transition-state theory on rev-vdW-DF2//r2SCAN+rVV10 predicts that bis(ethylbenzene)molybdenum adsorbed on a full inhibitor layer of acetylacetone (enol) (bound by Hacac + NH2* → C5H7O2* + NH3; 3.4 per nm²) on NH2/NH-terminated amorphous Si3N4 (4.3 NH2/nm², 4.3 NH/nm²) (1.16 nm² surface unit cell, gas-phase pressure of 10 Pa) (remark: not checked against measurements; one patch of a glass that a learned potential made; the slab has a lower form; with estimated vibrations) has a log10 of the equilibrium fractional coverage by the intact molecule, ignoring reactions (250 °C) of -8.3.
optB88-vdW//rev-vdW-DF2 predicts that O2* → 2 O* on Si-terminated IrSi(011) (b < a < c setting) (remark: not checked against measurements) has a reaction energy (each species adsorbed separately) of -2.27 eV.
r2SCAN ΔSCF on r2SCAN+rVV10 geometries predicts that a C atom (bonded to 3 H and C) of intact adsorbed EtCOOH on clean (111) surface of iridium (surface coverage 0.98 nm⁻²) (remark: not checked against measurements; the hole is probably overscreened in this small cell) has a core-level C 1s binding-energy shift (relative to C bonded to 3 H and C in gaseous EtCOOH, after adding the adsorbate-free surface's work function) of -0.12 eV and a final-state (screening) part of the C 1s shift (relative to C bonded to 3 H and C in gaseous EtCOOH, after adding the adsorbate-free surface's work function) of -1.25 eV.
r2SCAN+rVV10 gives a free-standing (001) film of 6 cation layers cut from polar orthorhombic (Pca21) HfO2 (polar axis c, with 1 × (O replaced by N on the positive face and H⁺ added on the negative face) per 26 Å² cell) (remark: not checked against measurements) a mean bond length in cation layer 1 (counted from the polarization's positive face) of 2.043 Å, a mean bond length in cation layer 2 (counted from the polarization's positive face) of 2.128 Å, a mean bond length in cation layer 3 (counted from the polarization's positive face) of 2.132 Å, a mean bond length in cation layer 4 (counted from the polarization's positive face) of 2.132 Å, a mean bond length in cation layer 5 (counted from the polarization's positive face) of 2.132 Å and a mean bond length in cation layer 6 (counted from the polarization's positive face) of 2.095 Å.
harmonic transition-state theory on r2SCAN+rVV10//rev-vdW-DF2 gives the surface dissociation step Al(C2H5)3Cl* + * → Al(C2H5)3* + Cl* on Al/Ir-terminated IrAl(110) (remark: the same calculation in rev-vdW-DF2 missed its lab check on barriers; a bond is so stretched that an adsorbate may be little more than its pieces) a log10 of the forward rate constant in s⁻¹ (200 °C) of 10.4, a log10 of the forward rate constant in s⁻¹ (300 °C) of 10.8, a log10 of the forward rate constant in s⁻¹ (400 °C) of 11.0 and a log10 of the backward rate constant in s⁻¹ (300 °C, per site at unit coverages) of 7.8.
CCSD(T)//ωB97X-D3(BJ) predicts that gaseous Al(O)Me (name: methyloxoaluminium) (remark: not checked against measurements) has a vertical ionization energy of 9.64 eV, an adiabatic ionization energy of 9.36 eV, a vertical electron affinity of 0.34 eV, an adiabatic electron affinity of 0.85 eV and an anion vertical detachment energy of 1.41 eV.
PBE0-D3(BJ)//ωB97X-D3(BJ) (ωB97X-V for some structures) gives gas-phase ligand exchange between WF6 and Al(CH3)2Cl to form WClF5 and Al(CH3)2F (remark: not checked against measurements) a transition-state enthalpy at 298 K (relative to the separated reactants, singlet path, step 2 of 2) of 29.5 kJ/mol.
r2SCAN+rVV10 predicts that the reaction O-[C3H9Si]* + MoCl5 → O-MoCl4* + [C3H9Si]Cl at a full inhibitor layer of (dimethylamino)trimethylsilane (bound by SiMe3(NMe2) + H* → SiC3H9* + C2H7N; 2.8 per nm²), less one molecule per cell, on Cu native-oxide surrogate, Cu2O(100) with 5.6 bridging OH per square nanometer (1.43 nm² surface unit cell) (remark: not checked against measurements; an unconfirmed saddle) has a transition-state energy (relative to the separated reactants) of -0.09 eV and an activation barrier (from the adsorbed state) of 2.36 eV.
PBE0-D3(BJ)//ωB97X-D3(BJ) predicts that H⁻ production by DEA to gas-phase GaH(PH3) with Ga(PH3) as the neutral fragment (remark: not checked against measurements) has a thermochemical threshold energy at 0 K of 2.08 eV.
r2SCAN ΔSCF on HSE06 geometries predicts that a Si atom (bonded to 1 O at 1.68 Å and 2 Si at 2.40 Å; 2.5 Å from the defect's centre; 1.3 Å into the Si from the interface) at a regular Si-Si bond with added F (charge -1; 1.2 Å into the Si from the interface) in a stack of nitrided SiO2/Si(001) (remark: atoms' shifts narrowly missed their lab check; one small model of the interface; atoms move off their sites; the frozen core made Si's shifts 12% too large in test molecules) has a core-level Si 2p binding-energy shift (relative to the same atom without the defect) of -1.13 eV.
harmonic transition-state theory on optB88-vdW//rev-vdW-DF2 predicts that the Mo(321) surface reaction step MoO2Cl2(s) + SiH3(s) → MoO2Cl(s) + SiH3Cl(s), with (s) denoting an adsorbed surface species (remark: the same calculation in rev-vdW-DF2 missed its lab check on barriers; only an estimate, as no saddle converged; further bonds break past the saddle) has a log10 of the forward rate constant in s⁻¹ (200 °C, per site at unit coverages) of -3.5, a log10 of the forward rate constant in s⁻¹ (300 °C, per site at unit coverages) of -0.4, a log10 of the forward rate constant in s⁻¹ (400 °C, per site at unit coverages) of 1.8 and a log10 of the backward rate constant in s⁻¹ (300 °C, per site at unit coverages) of 8.9.
HSE06//r2SCAN+rVV10 gives a rearranged form of amorphous SiO2 with free OH, after adsorbing 5.5 HCl per nm² (1.45 nm² cell) (remark: a rebuilt layer, which a real surface needn't reach; one patch of a glass that a learned potential made) a highest occupied level of the slab's upper half (relative to vacuum) of -8.43 eV and a lowest unoccupied level of the slab's upper half (relative to vacuum) of -1.64 eV.
DD-r2SCAN + one-dimensional multiphonon theory with HSE06 coupling gives Se on C's site in 4H-SiC (space group P63mc) (on the hexagonal site of C, net spin 1 μB at charge +1 and 0 μB at charge 0) (remark: from an extrapolated curve; near or past the s-wave limit, so it only shows fast capture; such values missed their lab check badly, and real capture can be far faster) a direct multiphonon capture cross-section at 300 K (electron capture at charge +1) of 1.7e-13 cm².
B2GP-PLYP-D3(BJ)//ωB97X-D3(BJ) gives the dissociative attachment reaction e⁻ + [GaBr3]2(g) → GaBr3⁻(g) + GaBr3(g) (remark: not checked against measurements) a thermochemical threshold energy at 0 K of -0.93 eV.
r2SCAN+rVV10 predicts that the reaction BuSH → C4H9S* + H* (by C-H scission; BuSH = butanethiol) on bare TiC(100) surface (1.21 nm² surface unit cell) has a Bader charge of the reacting H atom at the transition state of 0.16 e.
r2SCAN+rVV10 gives polar orthorhombic (Pca21) HfO2 with Tm on 12.5% of the cation sites and compensating vacancies on 3.12% of the O sites (stress-free, one quasi-random Hf28Tm4O62 cell) a mean Born effective charge of Tm of 3.89 e, a mean Born effective charge of Hf of 5.13 e and a mean Born effective charge of O of -2.57 e.
optB88-vdW//rev-vdW-DF2 gives POF3 on Rh(211) (remark: the same calculation in rev-vdW-DF2 missed its lab check on binding energies; some starts fell apart, so it may be short-lived) a harmonic free energy of adsorption at 10 Pa (200 °C) of 0.35 eV, a harmonic free energy of adsorption at 10 Pa (300 °C) of 0.61 eV and a harmonic free energy of adsorption at 10 Pa (400 °C) of 0.86 eV.
r²SCAN gives a Sb atom occupying a Ga lattice site (SbGa) in monoclinic gallium(III) oxide (charge 0, on the Ga site with 6 O at 1.94 to 2.07 Å, atom: O with 3 Ga at 1.85 to 1.96 Å, 3.3 Å from the defect) a Bader charge of O (ground state) of -1.30 e and a change in the Bader charge of O (from the perfect crystal) of 0.00 e.
r2SCAN+rVV10 predicts that monolayer CuInP2S6 in the CuInP2S6-type structure (+2% isotropic in-plane strain, structural relaxation from a polar state, polarization directed upward) (remark: not checked against measurements) has a valence band maximum relative to the vacuum above (at K) of -6.101 eV and a conduction band minimum relative to the vacuum above (at Γ) of -4.218 eV.
ωB97M-V//r2SCAN+rVV10 predicts that the reaction In(NMe2)2* + F* + Ga(NMe2)3(g) → In(NMe2)3* + GaF(NMe2)2(g) at a top In atom (originally bonded to 3 O and 3 F) on fluorinated (111) surface of cubic bixbyite In2O3, 3.4 F atoms/nm² (surface unit cell of 1.78 nm²) (remark: not checked against measurements; a state may be metastable) has a reaction energy of the ligand's uptake of 0.70 eV.
LAK on r2SCAN geometries gives an In atom (neighbours O at 2.13, 2.14, 2.15, 2.15, 2.27 and 2.36 Å; nearest metal Zn at 3.08 Å; 6.1 Å from the defect) at an O vacancy holding one H (charge 0; as H on metal; the missing O was bonded to 4 Zn; nearest metals Zn at 1.7 Å, Zn at 1.8 Å, Zn at 2.3 Å, Zn at 3.2 Å and Zn at 3.4 Å) in amorphous ternary oxide containing indium and zinc in a mole ratio of 1 to 2 (remark: a learned potential made the glass; this form is never the stable one in HSE06) a net s spin on the atom (in its PAW sphere) of 0.001 electrons, a net p spin on the atom (in its PAW sphere) of 0.000 electrons and a net d spin on the atom (in its PAW sphere) of 0.000 electrons.
binary-encounter-Bethe (BEB) theory on Hartree-Fock orbitals with an ωB97M-V threshold gives gaseous CClBrI (name: bromochloroiodomethyl radical) (remark: not checked against measurements) an electron-impact ionization rate coefficient (Maxwellian electrons, kT = 2 eV) of 5.6e-16 m³/s, an electron-impact ionization rate coefficient (Maxwellian electrons, kT = 3 eV) of 3.9e-15 m³/s, an electron-impact ionization rate coefficient (Maxwellian electrons, kT = 5 eV) of 2.3e-14 m³/s and an electron-impact ionization rate coefficient (Maxwellian electrons, kT = 10 eV) of 1.1e-13 m³/s.
PBE0-D3(BJ)//ωB97X-D3(BJ) gives the gas-phase dissociative ionization e⁻ + SnH3(NEt2) → SnH3 + NEt2⁺ (rearranged) + 2 e⁻ (remark: not checked against measurements) a thermochemical threshold energy at 0 K of 7.54 eV.
DD-r2SCAN predicts that a Na atom occupying a Ga lattice site (NaGa) in α-gallium(III) nitride (global-minimum configuration found for each charge state) (remark: not checked against measurements) has a relaxation volume (charge -2, Fermi level at the valence band top) of 8.3 Å³, a relaxation volume (charge -2, Fermi level at the conduction band bottom) of -3.7 Å³, a slope of the formation energy with tensile biaxial strain in the (001) plane (charge -2, Fermi level at the valence band top) of -135 meV/% and a slope of the formation energy with tensile strain under uniaxial stress along [100] (charge -2, Fermi level at the valence band top) of -45 meV/%.